AgBi<sub>2</sub>RuO<sub>6</sub> [#146] by DFT-r2SCAN → square root of the per-axis mean-square displacement (MSD) of Ag at 0 K 0.049 Å, square root of the per-axis mean-square displacement (MSD) of Bi at 0 K 0.034 Å, square root of the per-axis mean-square displacement (MSD) of Ru at 0 K 0.033 Å, square root of the per-axis mean-square displacement (MSD) of O at 0 K 0.061 Å
Sr<sub>2</sub>LaAu<sub>2</sub> [#127] by DFT-r2SCAN → gold electric field gradient (V<sub>zz</sub>) -6.95 ×10²¹ V/m², Au quadrupolar asymmetry parameter η<sub>Q</sub> 0.73, absolute value of eQV_zz/h at the gold nucleus 91.9 MHz, frequency of the uppermost Au NQR line 49.9 MHz
LaTa<sub>3</sub>O<sub>9</sub> [#12], W<sub>Ta</sub>, on the 4i (0.25, 0, 0.73) site by DD-RSH-CAM (remark: further charges may be stable) → (0/-) charge transition level below the CBM 0.49 eV
La3YO6 [Ia-3], N on O's site, in the growth that favours it most by r²SCAN with HSE06 band edges → ΔE<sub>f</sub>(q = +1) with the Fermi energy at the VBM 0.69 eV
ZnAu<sub>2</sub>F<sub>8</sub> [#14], Au<sub>i</sub> by r²SCAN with HSE06 band edges (remark: further charges may be stable) → (+/0) charge transition level below the CBM 1.04 eV, (0/-) charge transition level below the CBM 0.63 eV
IrSn<sub>2</sub> [#64], 193Ir Mössbauer effect by DFT-r2SCAN → Mössbauer quadrupole splitting of iridium -0.38 mm/s, iridium electric field gradient (V<sub>zz</sub>) -2.43 ×10²¹ V/m², Ir quadrupolar asymmetry parameter η<sub>Q</sub> 0.27
GaS (gallium monosulfide) [#187], p-type conduction by r²SCAN + SOC → max. power factor/τ (T = 900 K) 30 ×10¹⁰ W/(m K² s)
Cs<sub>6</sub>AlS<sub>4</sub> [#186] by r²SCAN+rVV10 → NN Al–S separation 2.29 Å, NN Cs–S separation 3.48 Å
BaAuSe<sub>3</sub> [#11] by r²SCAN+rVV10 → absolute value of eQV_zz/h at the gold nucleus 372 MHz, frequency of the uppermost Au NQR line 205 MHz
SrBiTeO<sub>6</sub> [#163] by DFT-HSE06 → theoretical smallest direct band-gap energy E<sub>g</sub>,dir 1.16 eV, theoretical E<sub>g</sub> (with SOC) 0.97 eV
BaSr<sub>7</sub>Mo<sub>8</sub>O<sub>24</sub> [#3] by r²SCAN+U shifted to the HSE06 gap → α<sub>direct</sub> at λ = 589 nm 25 per μm, photovoltaic efficiency limit of a 0.5 μm film from direct optical transitions 21.8 %
BiRuO<sub>4</sub> [#15] by r²SCAN + SOC → anisotropy energy E<sub>ani</sub> 0.40 meV per magnetic atom
CeSm<sub>4</sub>N<sub>5</sub> [#87] by DFT-r2SCAN → formation energy from the elements -1.7 eV/atom
Pd(111) on a TiO<sub>2</sub>(110) (rutile type) substrate by r²SCAN+rVV10 (remark: this method failed a lab check: a work of adhesion's change between two substrates) → ideal work of separation 0.84 J m⁻², work of adhesion (capped at twice the metal surface energy) 0.84 J m⁻², contact angle 124 °
SrBi2O6 [P-31m], interstitial O, in equilibrium with the phases into which the crystal would decompose by r²SCAN with HSE06 band edges → defect formation energy at mid-gap 0.78 eV
cubic DyInPt4 [F-43m, no. 216] by DFT-r2SCAN → platinum electric field gradient (V<sub>zz</sub>) -31.2 ×10²¹ V/m², Pt quadrupolar asymmetry parameter η<sub>Q</sub> 0.00
BiAuO<sub>2</sub> [#11] by DFT-r2SCAN → gold electric field gradient (V<sub>zz</sub>) -35.9 ×10²¹ V/m², Au quadrupolar asymmetry parameter η<sub>Q</sub> 0.05
norsethite barium magnesium carbonate [#167], Ba<sub>Mg</sub>, growth conditions giving the lowest defect formation energy by r²SCAN with HSE06 band edges (remark: further charges may be stable) → defect formation energy at mid-gap 2.10 eV
MgIrO<sub>4</sub> [#30] by DFT-r2SCAN → Mg rms displacement from equilibrium along a, ⟨u_a²⟩^(1/2), at 298 K 0.067 Å, RMS atomic displacement (Mg, b axis, 298 K) 0.077 Å, r.m.s. amplitude of thermal vibration of Mg along the c-axis at T = 298 K 0.073 Å, Ir rms displacement from equilibrium along a, ⟨u_a²⟩^(1/2), at 298 K 0.049 Å, RMS atomic displacement (Ir, b axis, 298 K) 0.050 Å, r.m.s. amplitude of thermal vibration of Ir along the c-axis at T = 298 K 0.047 Å
CrMn<sub>4</sub>Co<sub>3</sub> [#123] by r²SCAN + SOC → orbital moment per Cr atom (M ∥ c) -0.012 μ_B, Cr orbital magnetic moment (spin quantization axis along a) -0.011 μ_B
La4NiAu [P21/m] by DFT-r2SCAN → absolute value of eQV_zz/h at the gold nucleus 326 MHz, frequency of the uppermost Au NQR line 172 MHz
HgCd<sub>2</sub>Te<sub>3</sub> [#9] by r²SCAN+rVV10 → square root of the per-axis mean-square displacement (MSD) of Hg at 298 K 0.194 Å, square root of the per-axis mean-square displacement (MSD) of Cd at 298 K 0.164 Å, square root of the per-axis mean-square displacement (MSD) of Te at 298 K 0.143 Å
Mg<sub>5</sub>HfPt<sub>6</sub> [#65] by DFT-r2SCAN → hull distance 7 meV atom⁻¹
SnSe monolayer in contact with Ti(10-11) by r²SCAN+rVV10 (remark: the sheet didn't stay whole) → interfacial separation d<sub>int</sub> 1.567 Å
CsIr(PO<sub>4</sub>)<sub>2</sub> [#12] by r²SCAN shifted to the HSE06 gap → α<sub>direct</sub> at λ = 589 nm 39 per μm
Ti<sub>2</sub>O(PO<sub>4</sub>)<sub>2</sub> [#2], temp. 600 K by DFT-r2SCAN → four-phonon scattering as a percentage of all scattering of heat-carrying phonons 15, percentage of lattice thermal conductivity from wave-like tunnelling 33
zircon-type scandium orthovanadate, H<sub>i</sub> by DD-RSH-CAM (remark: further charges may be stable) → (+/0) charge transition level below the CBM 2.31 eV
RuSbAs [#31] by HSE06 + SOC → S<sub>c</sub> (undoped, 300 K) 679 μV/K, S<sub>c</sub> (undoped, 600 K) 460 μV/K, S<sub>c</sub> (undoped, 900 K) 353 μV/K
SiGe(110) (F-43m)/PbBrF(001) (P4/nmm) stack by r²SCAN+rVV10 → interface dipole potential step ΔV -0.06 eV
V<sub>2</sub>MoO<sub>8</sub> [#12] by HSE06 + SOC → intrinsic electrical conductivity in the most conductive direction divided by the relaxation time at 600 K 0.012 ×10¹⁸ per Ω m s, intrinsic electrical conductivity in the most conductive direction divided by the relaxation time at 900 K 0.27 ×10¹⁸ per Ω m s, second-largest principal value of intrinsic σ/τ at 600 K 0.010 ×10¹⁸ per Ω m s, second-largest principal value of intrinsic σ/τ at 900 K 0.23 ×10¹⁸ per Ω m s, relaxation-time-normalized conductivity at 600 K (undoped, third-highest principal value) 2.7e-05 ×10¹⁸ per Ω m s, relaxation-time-normalized conductivity at 900 K (undoped, third-highest principal value) 0.00072 ×10¹⁸ per Ω m s
Sr2RhRuO8 [P1] by DFT-r2SCAN → Weiss temperature θ<sub>W</sub> 11 K
Y<sub>2</sub>ZnS<sub>4</sub> [#62], Va<sub>Zn</sub> by DFT-HSE06 → (4+/2+) charge transition level above the VBM 0.19 eV